* BaAu2Sn2 (P21/m, No. 11): DFT (LDA) ΔH_f -0.64 eV/atom
* Sr2GeO4 (I4/mmm, No. 139), +2% biaxial strain in the (001) plane: hybrid DFT (HSE06) calculated band-gap energy 4.39 eV
* RbLi2BiBrCl5 (P1): DFT (r2SCAN) ω_max(Γ) of the simulation cell 287.8 1/cm, excess enthalpy over a mechanical mixture of R-3 RbLi2BiCl6 and R-3 RbLi2BiBr6 -0.649 meV/atom
* Ba2Cd2Au4ZnAg (C222, No. 21): hybrid DFT (HSE06) B_0 52 GPa